With r2SCAN ΔSCF on r2SCAN+rVV10 geometries, we obtain for a Zn atom (bonded to 2 Cl, and to 2 O of the surface) of intact adsorbed ZnCl2 on OH-terminated amorphous InGaZnO₄ (6.9 OH nm⁻²) (coverage 0.86 × 10¹⁴ cm⁻²) (remark: its lab check passed, but had no case like this; one small patch, and a learned potential made the glass; the surface is metastable, as it has a lower form; a bond of the surface opens) a core-level Zn 2p3/2 binding-energy shift (relative to the substrate's own line) of 1.21 eV, an initial-state part of the Zn 2p3/2 shift (relative to the substrate's own line) of 1.08 eV and a final-state (screening) part of the Zn 2p3/2 shift (relative to the substrate's own line) of 0.13 eV.